Calculated properties

According to DFT (r2SCAN), Cu₃Pd₂Ba [P6/mmm] has a bulk modulus of 95 GPa.
According to DFT (r2SCAN), Cr2BeB2 [P4/mbm] has a bulk modulus of 267 GPa.
According to DFT (r2SCAN), AuHgAgS₂ [P2₁] has a bulk modulus of 58 GPa.
According to DFT (r2SCAN), Chevrel-phase Mo₃Te₄ has a bulk modulus of 37 GPa.